When an O atom (bonded to 1 In, 1 Ga and 1 Zn; 3.71 Å from the defect) at an O vacancy (charge +2; the missing O was bonded to 2 In and 1 Zn; nearest metals In at 2.3 Å, In at 2.6 Å, Zn at 2.8 Å, Ga at 2.9 Å and Ga at 3.4 Å) in amorphous InGaZnO_x (In/Ga/Zn molar ratio 3/2/1) is calculated with r²SCAN (remark: such values missed their lab check; a learned potential made the glass), the ¹⁷O quadrupolar coupling constant C_Q is 3.99 MHz and the η (EFG) is 0.36.

When the gas-phase reaction Cu(NEtMe) → CuH + MeN=CHMe is calculated with transition-state theory on CCSD(T)//PBE0-D3(BJ) (remark: not checked against measurements), the log10 k∞ (s⁻¹) at 200 °C is -1.1, the log10 k∞ (s⁻¹) at 300 °C is 1.4 and the log10 k∞ (s⁻¹) at 400 °C is 3.2.